{"compound": "gas-phase abstraction Ru(EtCp)(dmpd) + H → Ru(cyclo[C(CHCH3)CHCHCHCH])(dmpd) + H2", "system": "dmpd: 2,4-dimethylpentadienyl", "method": "transition-state theory with Eckart tunneling on ωB97M-V//ωB97X-D3(BJ)", "remark": "not checked against measurements", "high-pressure-limit log₁₀(reaction efficiency per collision) at 100 °C": -5.7, "high-pressure-limit log₁₀(reaction efficiency per collision) at 200 °C": -5.1, "high-pressure-limit log₁₀(reaction efficiency per collision) at 300 °C": -4.6, "high-pressure-limit log₁₀(reaction efficiency per collision) at 400 °C": -4.2}
{"compound": "Mo(110) (clean surface)", "system": "reaction MoO2Br2 → MoO2Br* + Br* at a full inhibitor layer of (dimethylamino)trimethylsilane (bound by SiMe3(NMe2) → SiC5H14N* + ½ H2; 2.0 per nm²), less one molecule per cell,, 1.54 nm² cell, gas at 10 Pa", "method": "transition-state theory on rev-vdW-DF2//r2SCAN+rVV10", "remark": "not checked against measurements; an upper limit; with estimated vibrations", "log10 of the reaction probability per surface collision at 400 °C": 0.0}
{"compound": "the gas-phase reaction NH3 + cyclo[NHSiH2NHSiH2] → NH2SiH2NHSiH2NH2", "system": "second reactant: a molecular model of a silazane ring of two Si; surface modeled: silicon nitride", "method": "transition-state theory with Eckart tunneling on ωB97M-V//ωB97X-D3(BJ)", "remark": "not checked against measurements; a structure keeps a stray imaginary mode", "high-pressure-limit log₁₀(reaction efficiency per collision) at 100 °C": -13.3, "high-pressure-limit log₁₀(reaction efficiency per collision) at 200 °C": -11.5, "high-pressure-limit log₁₀(reaction efficiency per collision) at 300 °C": -10.2, "high-pressure-limit log₁₀(reaction efficiency per collision) at 400 °C": -9.3}
{"compound": "gas-phase reaction HfCpCl3 + Si(OCH3)(OSiH3)3 → Hf(OSi(OSiH3)3)Cl3 + cyclo[CH(CH3)CHCHCHCH]", "system": "second reactant: a molecular model of a methoxy group; surface modeled: silica", "method": "transition-state theory with Eckart tunneling on ωB97M-V//ωB97X-D3(BJ)", "remark": "not checked against measurements; another of the model's groups binds in the highest saddle, which may lie too low", "high-pressure-limit log₁₀(reaction efficiency per collision) at 100 °C": -42.0, "high-pressure-limit log₁₀(reaction efficiency per collision) at 200 °C": -34.9, "high-pressure-limit log₁₀(reaction efficiency per collision) at 300 °C": -30.2, "high-pressure-limit log₁₀(reaction efficiency per collision) at 400 °C": -26.9}
{"compound": "amorphous SiO2 with 4.1 OH per nm², carrying the product of O-H* + MoCl5 → O-MoCl4* + HCl", "system": "reaction MoCl4* + H2 → MoHCl3* + HCl, 1.45 nm² cell, gas at 10 Pa", "method": "transition-state theory on rev-vdW-DF2//r2SCAN+rVV10", "remark": "not checked against measurements; from a constrained structure, not a true saddle; one patch of a glass that a learned potential made; the precursor's own reaction is doubtful; the slab has a lower form; with estimated vibrations", "log10 of the reaction probability per surface collision at 250 °C": -10.5}
{"compound": "gas-phase conversion of Ru(dmbd)(CO)2 into RuH(dmbd)(NH2)(CO)2 through oxidative addition of NH3", "system": "dmbd: 2,3-dimethylbutadiene", "method": "transition-state theory with Eckart tunneling on ωB97M-V//ωB97X-D3(BJ)", "remark": "this method missed its lab check on rates; may be far slower at low pressure", "high-pressure-limit log₁₀(reaction efficiency per collision) at 100 °C": -16.1, "high-pressure-limit log₁₀(reaction efficiency per collision) at 200 °C": -13.8, "high-pressure-limit log₁₀(reaction efficiency per collision) at 300 °C": -12.2, "high-pressure-limit log₁₀(reaction efficiency per collision) at 400 °C": -11.0}
{"compound": "gas-phase conversion of Ni(CH2CHCH2)2 to Ni(CH2CHCH2)(NH2NH) via protonolysis by N2H4 with release of CH3CHCH2", "method": "transition-state theory with Eckart tunneling on ωB97M-V//ωB97X-D3(BJ)", "remark": "this method missed its lab check on rates", "high-pressure-limit log₁₀(reaction efficiency per collision) at 100 °C": -14.4, "high-pressure-limit log₁₀(reaction efficiency per collision) at 200 °C": -12.5, "high-pressure-limit log₁₀(reaction efficiency per collision) at 300 °C": -11.2, "high-pressure-limit log₁₀(reaction efficiency per collision) at 400 °C": -10.2}
{"compound": "the gas-phase reaction SiCl(CH3)3 + B(OH)(OSiH3)2 → Si(CH3)3(OB(OSiH3)2) + HCl", "system": "second reactant: a molecular model of boron's hydroxyl; surface modeled: silica", "method": "transition-state theory with Eckart tunneling on ωB97M-V//ωB97X-D3(BJ)", "remark": "not checked against measurements", "high-pressure-limit log₁₀(reaction efficiency per collision) at 100 °C": -22.7, "high-pressure-limit log₁₀(reaction efficiency per collision) at 200 °C": -19.2, "high-pressure-limit log₁₀(reaction efficiency per collision) at 300 °C": -16.9, "high-pressure-limit log₁₀(reaction efficiency per collision) at 400 °C": -15.3}
{"compound": "gas-phase SiH2Cl2 activation by Ir(CH2CHCH2)(CO)2 through oxidative addition to yield IrH(CH2CHCH2)(SiHCl2)(CO)2", "method": "transition-state theory with Eckart tunneling on ωB97M-V//ωB97X-D3(BJ)", "remark": "this method missed its lab check on rates; overstated, as the saddle lies below the reactants; may be far slower at low pressure", "high-pressure-limit log₁₀(reaction efficiency per collision) at 100 °C": -5.3, "high-pressure-limit log₁₀(reaction efficiency per collision) at 200 °C": -5.4, "high-pressure-limit log₁₀(reaction efficiency per collision) at 300 °C": -5.5, "high-pressure-limit log₁₀(reaction efficiency per collision) at 400 °C": -5.6}
{"compound": "bare W(110)", "system": "reaction [C2H3O2]* + Mo(C6H6)2 → [C2H3O2]Mo(C6H6)* + C6H6 at a full inhibitor layer of acetic acid (bound by AcOH → C2H3O2* + ½ H2; 7.4 per nm²), 1.48 nm² cell, gas at 10 Pa", "method": "transition-state theory on rev-vdW-DF2//r2SCAN+rVV10", "remark": "not checked against measurements; a lower path may exist; a structure isn't fully relaxed; from a constrained structure, not a true saddle; with estimated vibrations", "log10 of the reaction probability per surface collision at 250 °C": -24.4}
{"compound": "bare TiN(100) surface", "system": "reaction [C4H9O3P]H* + HfCl4 → [C4H9O3P]HfCl3* + HCl at a full inhibitor layer of butylphosphonic acid (bound by BuPO3H2 → PC4H10O3* + ½ H2; 5.6 per nm²), 1.78 nm² cell, gas at 10 Pa", "method": "transition-state theory on rev-vdW-DF2//r2SCAN+rVV10", "remark": "not checked against measurements; from a constrained structure, not a true saddle; with estimated vibrations", "log10 of the reaction probability per surface collision at 250 °C": -52.4}
{"compound": "bare Ru(0001)", "system": "reaction CF3C2H4SH → C3H4F3S* + H* (by S-H scission), 1.01 nm² cell, gas at 10 Pa", "method": "transition-state theory on optB88-vdW//r2SCAN+rVV10", "remark": "r2SCAN+rVV10 missed its lab check on sticking probabilities; an upper limit; no saddle was found", "log10 of the reaction probability per surface collision at 250 °C": 0.0}
{"compound": "a-WO3 surface (4.1 OH nm⁻²) representing the native oxide of tungsten", "system": "reaction O-H* + Ru(EtCp)2 → O-Ru(EtCp)* + EtCpH (Ru(EtCp)2 = bis(ethylcyclopentadienyl)ruthenium) at a full inhibitor layer of butylphosphonic acid (bound by BuPO3H2 + OH* → PC4H10O3* + H2O; 1.4 per nm²), 1.46 nm² cell, gas at 10 Pa", "method": "transition-state theory on optB88-vdW//r2SCAN+rVV10", "remark": "not checked against measurements; an upper limit; from a constrained structure, not a true saddle; one patch of a glass that a learned potential made; with estimated vibrations", "log10 of the reaction probability per surface collision at 250 °C": -5.5}
{"compound": "metathesis reaction Rh(CH2CHCH2)(CO)2 + AlH3 → RhH(CO)2 + AlH2(CH2CHCH2) in the gas phase", "method": "transition-state theory with Eckart tunneling on ωB97M-V//ωB97X-D3(BJ)", "remark": "not checked against measurements; in ωB97M-V at 300 °C it's limited by the products' separation, so only an upper bound; overstated, as the saddle lies below the reactants", "high-pressure-limit log₁₀(reaction efficiency per collision) at 100 °C": -9.8, "high-pressure-limit log₁₀(reaction efficiency per collision) at 200 °C": -7.2, "high-pressure-limit log₁₀(reaction efficiency per collision) at 300 °C": -5.5, "high-pressure-limit log₁₀(reaction efficiency per collision) at 400 °C": -4.3}
{"compound": "gas-phase reaction Mo(cyclo[CH2CHCHCHCHCHCH])(CO)2 + B(OH)(OSiH3)2 → MoH(cyclo[CH2CHCHCHCHCHCH])(OB(OSiH3)2)(CO)2", "system": "second reactant: a molecular model of boron's hydroxyl; surface modeled: silica", "method": "transition-state theory with Eckart tunneling on ωB97M-V//ωB97X-D3(BJ)", "remark": "not checked against measurements", "high-pressure-limit log₁₀(reaction efficiency per collision) at 100 °C": -7.4, "high-pressure-limit log₁₀(reaction efficiency per collision) at 200 °C": -7.3, "high-pressure-limit log₁₀(reaction efficiency per collision) at 300 °C": -7.3, "high-pressure-limit log₁₀(reaction efficiency per collision) at 400 °C": -7.2}
{"compound": "metathesis reaction SiH3N(CH3)2 + SiCl4 → SiH2ClN(CH3)2 + SiHCl3 in the gas phase", "method": "transition-state theory with Eckart tunneling on ωB97M-V//ωB97X-D3(BJ)", "remark": "not checked against measurements", "high-pressure-limit log₁₀(reaction efficiency per collision) at 100 °C": -25.7, "high-pressure-limit log₁₀(reaction efficiency per collision) at 200 °C": -21.5, "high-pressure-limit log₁₀(reaction efficiency per collision) at 300 °C": -18.8, "high-pressure-limit log₁₀(reaction efficiency per collision) at 400 °C": -16.9}
{"compound": "a-Al2O3 (7.2 OH/nm²)", "system": "reaction [C2H5O]* + Mo(NtBu)2(NMe2)2 → NMe2* + [C2H5O]Mo(NtBu)2(NMe2) (Mo(NtBu)2(NMe2)2 = bis(tert-butylimido)bis(dimethylamido)molybdenum) at a full inhibitor layer of ethanol (bound by EtOH + OH* → C2H5O* + H2O; 5.4 per nm²), 1.11 nm² cell, gas at 10 Pa", "method": "transition-state theory on ωB97M-V//r2SCAN+rVV10", "remark": "not checked against measurements; from a constrained structure, not a true saddle; one patch of a glass that a learned potential made; the constraint may raise the top; the products lie above the transition state; the slab has a lower form; with estimated vibrations", "log10 of the reaction probability per surface collision at 250 °C": -18.3}
{"compound": "gas-phase conversion of SiCl4 to SiCl3OCH(CH3)2 via protonolysis by CH3CH(CH3)OH with release of HCl", "method": "transition-state theory with Eckart tunneling on ωB97M-V//ωB97X-D3(BJ)", "remark": "this method missed its lab check on rates; part of the path wasn't followed, so the barrier may be higher", "high-pressure-limit log₁₀(reaction efficiency per collision) at 100 °C": -13.5, "high-pressure-limit log₁₀(reaction efficiency per collision) at 200 °C": -11.9, "high-pressure-limit log₁₀(reaction efficiency per collision) at 300 °C": -10.9, "high-pressure-limit log₁₀(reaction efficiency per collision) at 400 °C": -10.1}
{"compound": "a-TiO2 (4.1 OH/nm²)", "system": "reaction Ru(tmm)(CO)3 → Ru(tmm)(CO)2* + CO (Ru(tmm)(CO)3 = tricarbonyl(trimethylenemethane)ruthenium) at a full inhibitor layer of 3-hexyne (bound by hexyne + H* → C6H11*; 2.7 per nm²), 1.46 nm² cell, gas at 10 Pa", "method": "transition-state theory on HSE06-D3(BJ)//r2SCAN+rVV10", "remark": "not checked against measurements; no saddle was found; one patch of a glass that a learned potential made; the products lie above the transition state; with estimated vibrations", "log10 of the reaction probability per surface collision at 250 °C": -22.7}
{"compound": "gas-phase conversion of MoCl4 to Mo(NH2NH)Cl3 via protonolysis by N2H4 with release of HCl", "method": "transition-state theory with Eckart tunneling on ωB97M-V//ωB97X-D3(BJ)", "remark": "this method missed its lab check on rates; overstated, as the saddle lies below the reactants", "high-pressure-limit log₁₀(reaction efficiency per collision) at 100 °C": -1.6, "high-pressure-limit log₁₀(reaction efficiency per collision) at 200 °C": -2.3, "high-pressure-limit log₁₀(reaction efficiency per collision) at 300 °C": -2.7, "high-pressure-limit log₁₀(reaction efficiency per collision) at 400 °C": -2.9}
{"compound": "wurtzite CoO(0001) with 5.7 bridging OH per nm² (a model of cobalt's native oxide)", "system": "reaction MoF6 → MoF5* + F*, 1.40 nm² cell, gas at 10 Pa", "method": "transition-state theory on r2SCAN+rVV10", "remark": "this method missed its lab check on sticking probabilities; a higher saddle may lie on the way; a lower path may exist; other bonds change too; the saddle may be that of another motion", "log10 of the reaction probability per surface collision at 250 °C": 0.0}
{"compound": "YCl2 + HCl abstraction channel of the gas-phase H + YCl3 reaction", "method": "transition-state theory with Eckart tunneling on ωB97M-V//ωB97X-D3(BJ)", "remark": "not checked against measurements", "high-pressure-limit log₁₀(reaction efficiency per collision) at 100 °C": -10.6, "high-pressure-limit log₁₀(reaction efficiency per collision) at 200 °C": -8.3, "high-pressure-limit log₁₀(reaction efficiency per collision) at 300 °C": -6.9, "high-pressure-limit log₁₀(reaction efficiency per collision) at 400 °C": -6.0}
{"compound": "amorphous Ta2O5 with 4.7 OH per nm²", "system": "reaction O-H* + HfCp(NMe2)3 → O-Hf(C5H5)(NMe2)2* + HNMe2 (HfCp(NMe2)3 = (cyclopentadienyl)tris(dimethylamido)hafnium), 1.27 nm² cell, gas at 10 Pa", "method": "transition-state theory on ωB97M-V//r2SCAN+rVV10", "remark": "r2SCAN+rVV10 missed its lab check on sticking probabilities; an upper limit; no saddle was found; one patch of a glass that a learned potential made; the slab has a lower form", "log10 of the reaction probability per surface collision at 250 °C": 0.0}
{"compound": "NbCl5 + HN(CH3)2 → Nb(N(CH3)2)Cl4 + HCl (protonolysis, gas phase)", "method": "transition-state theory with Eckart tunneling on ωB97M-V//ωB97X-D3(BJ)", "remark": "this method missed its lab check on rates", "high-pressure-limit log₁₀(reaction efficiency per collision) at 100 °C": -10.0, "high-pressure-limit log₁₀(reaction efficiency per collision) at 200 °C": -9.0, "high-pressure-limit log₁₀(reaction efficiency per collision) at 300 °C": -8.2, "high-pressure-limit log₁₀(reaction efficiency per collision) at 400 °C": -7.7}